First-principles data

cubic Y2O3, vacancy-hydrogen pair (V_O–H_i), charge -1, atom: Y with 5 O at 2.25 to 2.36 Å and 1 H at 2.28 Å, 2.3 Å from the defect by HSE06 ΔSCF on r2SCAN geometries (remark: such values missed their lab check, which had only other elements) -> Y 3d core-level shift relative to the same site in the perfect crystal -0.78 eV, Y 3d core-level binding energy shift relative to the average over Y sites in the perfect crystal -0.70 eV
bilayer of a-Y2O3 on top of a-SiO2, Y atom (bonded to 5 O at 2.14 to 2.32 Å; 2.1 Å into the amorphous Y2O3 from the interface) in a stack by r2SCAN ΔSCF on HSE06 geometries (remark: atoms' shifts narrowly missed their lab check; one small model of the interface) -> E_B − ⟨E_B⟩ for Y 3d (average taken inside the amorphous Y2O3) 0.49 eV